First-principles data

Formula	Symmetry	Theory	Average interband contribution to Im(ε) in the 800–2500 nm range
W10Si3B3	Fmm2	DFT-r2SCAN	70
Ca3Ir2La2	C2/m	DFT-r2SCAN	32
LaIn2S4	Cmcm	DFT-r2SCAN	5.1
AlIr2PdZn2Zr3	Amm2	DFT-r2SCAN	40
SrCo2P2N	I4/mmm	DFT-r2SCAN	19
GaIn2Ru2	P4/mbm	DFT-r2SCAN	17
Al2MnNiRh2Ti2	P-4m2	DFT-r2SCAN	24
Co3Se2Sn2	R-3m	DFT-r2SCAN	20
AuPdPtY	Pmmm	DFT-r2SCAN	24
LaPt3As	I4mm	DFT-r2SCAN	34
Bi3PZr5	P63/mcm	DFT-r2SCAN	39
PSi2Te3Th6	C2/m	r2SCAN+rVV10	18